Compound, System, Functional, Remark, d_min(H_ads-Hf_surf) [Å], Shortest donor-H-to-acceptor distance in O-H···N hydrogen bonds from the surface [Å], Maximum adsorption-induced Si–H bond length change [Å], Maximum adsorption-induced Si–N bond length change [Å], Maximum adsorption-induced C–N bond length change [Å]
SiH2(NEt2)2 adsorbed on amorphous HfO2 with 6.7 OH per nm², "molecular adsorption, coverage 0.42 nm⁻²", r²SCAN+rVV10, "one small patch, and a learned potential made the glass", 2.33, 2.30, 0.017, 0.016, 0.013